formula & symmetry & system & functional & remark & result \\
\hline
Ni2CuGa & #123 & +6.75% shear strain between [110] and [001] & HSEsol & without LO-TO splitting & ω_max(Γ) 306 cm-1 \\
TiMoCu & #129 & +1.5% biaxial strain in the (100) plane & AM05 & - & DOS near EF (about ±0.2 eV) 0.550 states/eV per atom \\
Sc3ZnC & #221 & - & PBEsol & - & heat of formation -0.44 eV per atom \\
ordered Mg0.5Cd0.5PbSb2 & #82 & - & r2SCAN & - & DOS near EF (about ±0.2 eV) 0.040 states/eV per atom \\
Mg4SnTe5 & I4/mmm & - & HSE06 & - & calculated VBM–CBM gap 0.00 eV \\
Hf2Zr3VN6 & #189 & - & SevenNet-l3i5 (machine-learned potential) & - & volume per atom 11.6 Å³ per atom \\
WRu3Si2 & #123 & - & LDA & doubtful: it includes the strain energy of another functional's geometry & heat of formation -0.50 eV per atom \\
Mg3VO4 & P2/c & - & PBEsol & - & lowest zone-center optical phonon frequency (negative if imaginary) 126.4 cm-1 \\